First-principles data

crystal & space group & method & computed band gap [eV] \\
\hline
CoNi3Si8 & Cmmm & PBEsol & 0.0 \\
tetragonal ordered Sr₀.₈Ca₀.₂O & No. 87 & HSEsol+SOC & 4.7 \\